DFT results

crystal & system & method & remark & median permeation barrier over 5 cells (highest point on the lowest-barrier path through the glass, relative to the free gas) [eV] & 5-cell median of the bottleneck energy on the easiest diffusion path through the glass, relative to the most stable site [eV] \\
\hline
a-TiSi$_2$O$_6$ & one HCl molecule & PBE0-D3(BJ) on r2SCAN+rVV10 geometries & not checked against measurements; a learned potential made the glass; for the intact gas, which may also react with the glass; in some cells counted from a lower form of the glass & 1.47 & 1.88 \\